Calculated properties

With r²SCAN, we obtain for a neutral gallium-on-indium antisite in InGaPSb (space group I2₁2₁2₁, #24) (periodic cell with 32 atoms) a mean outward shift of the defect site's first shell of neighbours of -0.132 Å and a largest shift of a host atom of 0.145 Å. With HSE, we obtain for a film with its surfaces parallel to the (100) planes of AuIn₃ (ca. 10 Å thick) a calculated band gap of 0.00 eV.